Calculated properties

[HSE] MnAsSe, (001) film, with a thickness of about 8 Å, orientation given in the ordered crystal's own axes: electronic DOS in a window of about ±0.2 eV centered on the Fermi energy = 0.313 states/eV per atom, electron spin polarization in an energy window around E_F = -9.28 %, maximum atom-resolved spin moment = 3.742 Bohr magnetons
[HSE] ordered HgS0.75Se0.25 [P3m1, #156], S_Se[0] (site 2 of 2), 48-atom supercell, referenced to the pure elements (remark: doubtful: it includes the strain energy of another functional's geometry): defect formation energy = 0.01 eV
[optB88-vdW] Hf2SnS6 [P-31m, #162], sheet, 3L: m_e* = 0.39 m_e
[HSE] ordered Ta0.25Nb0.75O2(001) [Immm, #71], thickness t = 10.5 Å: calculated energy gap = 0.00 eV
[GGA-PBEsol] IrRhNi2Al4 [P4/mmm, #123]: C33 = 243.1 GPa, C44 = 128.0 GPa, Poisson's ratio (Hill) = 0.306, isotropic aggregate V_P = 6.070 km/s, polycrystalline transverse sound velocity = 3.210 km/s, elastic Debye temperature θ_D = 460.0 K
[r²SCAN] B-Ta2O5, Cd_Ta, 1/8 substitution: cell spin magnetic moment = 3 Bohr magnetons, maximum atom-resolved spin moment = 1.110 Bohr magnetons
[GGA-PBEsol] Ti6GaN, (11-20) film, with a thickness of about 12 Å, orientation given in the ordered crystal's own axes: vacuum work function = 3.74 eV
[r2SCAN+rVV10] La4AgAl [P4/mmm], (110) surface, 5.4 Å film: E_surf = 0.87 J/m2